When an O atom (bonded to 2 Ga and 1 Zn; 2.69 Å from the defect) at an O vacancy (charge 0; the missing O was bonded to 2 Ga and 1 Zn; nearest metals Ga at 1.4 Å, Zn at 1.7 Å, Ga at 1.8 Å, Zn at 3.3 Å and Ga at 3.5 Å) in amorphous Ga-Zn-O with Ga:Zn = 2:1 is calculated with r²SCAN (remark: not checked against measurements; a learned potential made the glass; with the core hole its sign may differ), the O 1s BE shift (initial state only) vs. mean O BE of the defect-free film is 0.11 eV and the initial-state O 1s core-level shift (CLS) from the same atom's binding energy in the pristine structure is -0.02 eV.
We ran LAK on r2SCAN geometries on an H atom (neighbours In at 1.85 Å (which has 4 O), In at 1.89 Å (5 O); nearest O at 2.62 and 2.68 Å; H at 2.26 Å) at an O vacancy holding two H (charge 0; as two H on metals; the missing O was bonded to 2 In and 2 Zn; nearest metals Zn at 2.1 Å, In at 2.3 Å, In at 2.5 Å, In at 3.0 Å and Zn at 3.3 Å) in amorphous In-Zn-O with In:Zn = 2:1 (remark: such values missed their lab check, which had only other elements; a learned potential made the glass; includes a lasting rearrangement of the glass) and found that its ²H quadrupole coupling constant C_Q is 0.055 MHz and its asymmetry η<sub>Q</sub> of the quadrupole coupling tensor is 0.53.
We ran ωB97X-D3(BJ) on gaseous Cr(CO)5(N2)⁺ (doublet, cation of: pentacarbonyl(dinitrogen)chromium) and found that its smallest chromium–carbon internuclear separation (central atom to ligand) is 1.990 Å, its max. central atom-ligand distance d(Cr-C) is 1.996 Å, its distance from central Cr to ligand N is 2.093 Å, its narrowest C–Cr–C angle is 85 degrees, its widest angle at chromium between two Cr–C bonds is 180 degrees and its θ<sub>min</sub>(C–Cr–N) is 90 degrees.
When the gas-phase protonolysis WO<sub>2</sub>Cl<sub>2</sub> + (CH<sub>3</sub>)<sub>3</sub>CNH<sub>2</sub> → WO<sub>2</sub>((CH<sub>3</sub>)<sub>3</sub>CNH)Cl + HCl is calculated with ωB97M-V//ωB97X-D3(BJ) (remark: this method missed its lab check on transition metals' reaction enthalpies), the Δ<sub>r</sub>H(298 K) is 9.1 kJ/mol, the molar Gibbs energy change on reaction at 100 °C and a pressure of 1 bar is 19.3 kJ/mol, the molar Gibbs energy change on reaction at 200 °C and a pressure of 1 bar is 22.5 kJ/mol, the molar Gibbs energy change on reaction at 300 °C and a pressure of 1 bar is 25.7 kJ/mol and the molar Gibbs energy change on reaction at 400 °C and a pressure of 1 bar is 28.8 kJ/mol.
We ran PBE0-D3(BJ) on r2SCAN+rVV10 geometries on the reaction La-O + NH3 → La-NH2 + H-O of one molecule with one La-O bond in La<sub>2</sub>Hf<sub>2</sub>O<sub>7</sub> glass (one typical site: 2.57 Å bond, attacked La with 6 O neighbors, leaving O with 4 La neighbors, angles to the bond 97°, 98° and 146°) (remark: a learned potential made the glass; the attacked bond doesn't fully break) and found that its calculated E<sub>g</sub>(Γ) of the product cell is 5.21 eV.
When the reaction Si<sub>3</sub>H<sub>8</sub>* → SiH<sub>3</sub>SiH<sub>2</sub>SiH<sub>2</sub>* + H* on Ni/Si-terminated NiSi(111) precovered with 1.9 (EtCp) per nm² (surface cell area 1.54 nm²) is calculated with harmonic transition-state theory on RPBE//rev-vdW-DF2 (remark: a lower path, on which other bonds change too, may exist; the reactant is unbound in this method, so this means little), the log10 k<sub>fwd</sub> (s⁻¹) at 200 °C is 5.6, the log10 k<sub>fwd</sub> (s⁻¹) at 300 °C is 6.8 and the log10 k<sub>fwd</sub> (s⁻¹) at 400 °C is 7.6.
We ran r²SCAN on an O atom (neighbours Zn at 1.85 Å (which has 3 O), Ga at 1.96 Å (5 O), Zn at 1.98 Å (4 O), Zn at 2.10 Å (4 O); 3.27 Å from the defect) at an O vacancy (charge 0; the missing O was bonded to 4 Zn; nearest metals Zn at 1.6 Å, Zn at 1.8 Å, Zn at 1.9 Å, Zn at 2.6 Å and Ga at 3.5 Å) in amorphous In-Ga-Zn oxide (In:Ga:Zn = 1:3:6) (remark: such values missed their lab check; a learned potential made the glass; the sign means little, as η is near 1) and found that its nuclear quadrupole coupling constant C_Q of ¹⁷O is 1.47 MHz and its asymmetry η<sub>Q</sub> of the quadrupole coupling tensor is 0.81.
When a surface O atom (bonded to 3 La, and to Al of the adsorbate; 0.3 Å below the adsorbate-free surface's top heavy atom) beside the adsorbed product of the step O-H* + AlMe3 → O-AlMe2* + CH4 on (0001) face of hexagonal-phase La<sub>2</sub>O<sub>3</sub> after hydroxylation, with OH at an areal density of 10.0 nm⁻² (at a coverage of 0.83/nm²) is calculated with r2SCAN on r2SCAN+rVV10 geometries (remark: one of several forms of this termination; the surface is metastable, as it has a lower form; the product may have lower forms; a little less sure, as it converged slowly), the final-state Bader charge of O, including the core-hole charge is -0.89 e.
We ran r2SCAN+rVV10 on the etch step (*O)2SiF2 + HF(g) + NH3(g) → (*O)SiF3 + *OH + NH3(g) (HF breaking the Si-O back bond, with NH3 as the proton's relay; once the site has reacted with 1 HF) on amorphous SiO2 with 4.1 F per nm² (at the Si that starts bonded to F at 1.56, F at 1.57, O at 1.60 and O at 1.60 Å, whose 1.60 Å bond breaks, 1.45 nm² cell) (remark: this method missed its lab check on barriers; one patch of a glass that a learned potential made; one site of one small amorphous model; the surface is metastable, as it has a lower form) and found that its activation energy, E<sub>a</sub>, relative to an intermediate is 0.32 eV, its transition state energy E<sub>TS</sub> referenced to the free reactants is -1.23 eV, its reverse barrier from an intermediate is 0.42 eV and its overall barrier height (greatest energy of any state above any preceding one, desorption steps included) is 0.92 eV.
We ran r²SCAN on Pt (space group Fm-3m) (in tension along [111], other stresses relaxed) (remark: a lower, probably false magnetic state was set aside; past the first instability in r2SCAN) and found that its volume change at 5% tensile strain is 1.4 %, its volume change at 7.5% tensile strain is 2.6 %, its volume change at 10% tensile strain is 3.9 %, its volume change at 12.5% tensile strain is 5.3 %, its volume change at 15% tensile strain is 6.9 % and its volume change at 17.5% tensile strain is 8.5 %.
We ran r2SCAN on r2SCAN+rVV10 geometries on a C atom (in a molecule with no bond to the surface; bonded to N and 3 C; one of 2 alike) of intact adsorbed W(NtBu)2(NMe2)2 on hydroxylated α-Al<sub>2</sub>O<sub>3</sub> (0001) facet with bridge-bonded OH at a surface concentration of 15.3/nm² (at a coverage of 0.73/nm²) and found that its C Bader charge (ground state) is 0.48 e, its final-state Bader charge of C, including the core-hole charge is -0.66 e and its Bader electron gain ΔN of the adsorbate in response to core ionization (overestimates the transferred charge) is 0.06.
We ran r2SCAN-D4//ωB97X-D3(BJ) on the exchange reaction MoOF<sub>4</sub>(g) + SiCl<sub>4</sub>(g) → MoOClF<sub>3</sub>(g) + SiCl<sub>3</sub>F(g) (remark: not checked against measurements) and found that its Δ<sub>r</sub>H(298 K) is -33.5 kJ/mol.
We ran r²SCAN on the (111) surface of AlAs (space group F-43m) (19.7 Å slab, with a stepped cut in a cell of 8.03 × 8.03 Å at 60°, on one of the slab's two faces, for the outermost Al atom) (remark: may depend on the slab's thickness) and found that its QTAIM atomic charge is 1.75 e and its minimum Al-As distance is 2.41 Å.
When the SnClI<sub>3</sub> + HI → SnI<sub>4</sub> + HCl TS (protolysis, gas phase) (on the singlet potential energy surface) is calculated with ωB97X-D3(BJ), the breaking tin–chlorine bond distance is 2.53 Å, the Mayer bond order of the breaking Sn–Cl bond is 0.63, the breaking hydrogen–iodine bond distance is 1.89 Å, the Mayer bond order of the breaking H–I bond is 0.47, the r(Sn–I) for the bond being formed is 2.96 Å and the Mayer's bond order for the nascent tin-iodine bond is 0.61.
When the Mg<sub>Zr</sub>–N<sub>O</sub> pair in monoclinic zirconia (charge 0, spin 1/2, on the O site with 3 Zr at a mean 2.09 Å, about C1 symmetry, nucleus: Zr with 6 O at 2.05 to 2.31 Å and 1 N at 2.26 Å, 2.26 Å from the atom with the most spin) is calculated with r2SCAN on HSE06 geometries, the quadrupole interaction constant eQV_zz/h for zirconium-91 is -29.8 MHz and the spin density integrated over the atom's Voronoi cell is -0.005 electrons.
When the reaction Zn(OiPr)* + F* → Zn vacancy + ZnF(OiPr)(g) at a top Zn atom (originally bonded to 5 F) on ZnF<sub>2</sub>(110) slab (1.65 nm² surface cell) is calculated with HSE06-D3(BJ)//r2SCAN+rVV10 (remark: not checked against measurements), the etch product desorption energy is 4.13 eV.